Simulation summary

- K2CaIBr3 (Cm), uniaxial strain ∥ [010]: +3%, transverse dimensions constant: PBEsol computed minimum direct band gap 3.577 eV